{"formula": "tetragonal RhAuPb4", "sg": "I422", "case": "(100) face, 10.7 Å thick film", "xc": "PET-OMAD-S (machine-learned potential)", "surface energy [J/m²]": 0.45}
{"formula": "monoclinic Ta3Nb2", "sg": "C2/m", "case": "(001) face, 10.3 Å thick film", "xc": "DFT (LDA)", "surface energy [J/m²]": 2.75}
{"formula": "trigonal ZrSiC2", "sg": "P3m1", "case": "(11-20) face, 6.6 Å thick film", "xc": "DFT (LDA)", "remark": "doubtful: it includes the strain energy of another functional's geometry", "surface energy [J/m²]": 1.56}
{"formula": "ε-Au3In", "case": "(100) face, 7.1 Å thick film", "xc": "DFT-PBE", "remark": "doubtful: it includes the strain energy of another functional's geometry", "surface energy [J/m²]": 0.47}
{"formula": "rhombohedral MgScGaO4", "sg": "R3m", "case": "(11-20) face, 8.2 Å thick film", "xc": "DFT-PBEsol", "surface energy [J/m²]": 1.21}
{"formula": "hcp elemental ruthenium", "sg": "P63/mmc", "case": "(0001) face, 8.6 Å thick film", "xc": "MACE-MPA-0 (machine-learned potential)", "surface energy [J/m²]": 2.64}
{"formula": "trigonal InAlAs2", "sg": "P3m1", "case": "(11-20) face, 6.2 Å thick film", "xc": "DFT-PBEsol", "surface energy [J/m²]": 0.61}
{"formula": "hexagonal Rb2CO3 (dirubidium carbonate)", "sg": "P63/mcm", "case": "(10-11) face, 6.1 Å thick film", "xc": "MACE-MPA-0 (machine-learned potential)", "surface energy [J/m²]": 0.27}
{"formula": "NbAs", "sg": "I41md", "case": "(100) surface, 5.2 Å film", "xc": "rev-vdW-DF2", "remark": "doubtful: it includes the strain energy of another functional's geometry", "surface energy [J/m²]": 2.48}
{"formula": "wurtzite cadmium monosulfide", "case": "(11-20) face, 4.1 Å thick film", "xc": "PET-OMAD-S (machine-learned potential)", "surface energy [J/m²]": 0.35}
{"formula": "hexagonal VMoN2", "sg": "P63/mmc", "case": "(10-10) face, 12.1 Å thick film", "xc": "DFT-r2SCAN", "remark": "doubtful: it includes the strain energy of another functional's geometry", "surface energy [J/m²]": 2.79}
{"formula": "Mg2Zn", "sg": "P-62m", "case": "(10-10) surface, 13.9 Å film", "xc": "DFT-PBE", "surface energy [J/m²]": 0.68}
{"formula": "chalcopyrite cadmium germanium diarsenide", "case": "(110) face, 4.3 Å thick film", "xc": "DFT-PBE", "surface energy [J/m²]": 0.38}
{"formula": "orthorhombic Cd2SeS", "sg": "Pmn21", "case": "(100) face, 8.6 Å thick film", "xc": "AM05", "surface energy [J/m²]": 0.36}
{"formula": "4H-zinc monoselenide", "case": "(10-10) face, 3.4 Å thick film", "xc": "DFT (LDA)", "remark": "doubtful: it includes the strain energy of another functional's geometry", "surface energy [J/m²]": 0.50, "lab value": "ZnSe (F-43m): surface energy = 0.6 J/m² ((110) face, fracture energy, fracture experiments)"}
{"formula": "hexagonal TiAs (titanium monoarsenide)", "sg": "P63/mmc", "case": "(11-20) face, 3.7 Å thick film", "xc": "PW91", "remark": "doubtful: it includes the strain energy of another functional's geometry", "surface energy [J/m²]": 0.93}